AsCs2Ga2OP (Cm)
functional: WC
remark: doubtful: it includes the strain energy of another functional's geometry
E_mix (ref. Cs2Ga2As2O and Cs2Ga2P2O, both C2/m): 3.186 meV per atom